Simulation summary

| Crystal | Case | Method | Remark | Lower bound on the uptake rate on Cu(111) relative to that on SiOCH at 150 °C, as log10 | Upper bound of log_10(r_Cu(111)/r_SiOCH), r = uptake rate, at 150 °C |
|---|---|---|---|---|---|
| bare Cu(111) vs. methylated a-SiO2 as a SiOCH model (2.8 nm⁻² Si-CH3, 1.4 nm⁻² OH) | initial uptake of bis(ethylcyclopentadienyl)ruthenium after the inhibitor 1-hexyne (100 Pa; a layer with a one-molecule gap in each cell wherever it stays), precursor pressure of 10 Pa | transition-state theory on rev-vdW-DF2//r2SCAN+rVV10 (no better than guessing on published processes) | this method missed its lab check on sticking probabilities; first steps on ideal surfaces, not a film's selectivity; one patch of a glass that a learned potential made; the limits are for a further step that takes 1 s or no time; the slab may have a lower form; this approach missed its lab check on selectivity; uptake on Cu(111) is rough; uptake on SiOCH may be too high | 12.1 | 17.2 |